Within r²SCAN ΔSCF on r²SCAN+rVV10 geometries, a C atom (bonded to 3 H and C) of intact adsorbed BuNH2 on bare TiN(100) surface (coverage 0.86 per nm²) (remark: not checked against measurements) is found to have an initial-state part of the C 1s shift (relative to C bonded to 3 H and C in gaseous BuNH2, after adding the adsorbate-free surface's work function) of 0.60 eV.
Within r²SCAN ΔSCF on r²SCAN+rVV10 geometries, a C atom (bonded to 4 C) of intact adsorbed tBuCOOH on bare Ru(0001) surface (coverage 0.99 per nm²) (remark: not checked against measurements) is found to have an initial-state part of the C 1s shift (relative to C bonded to 4 C in gaseous tBuCOOH, after adding the adsorbate-free surface's work function) of 1.15 eV.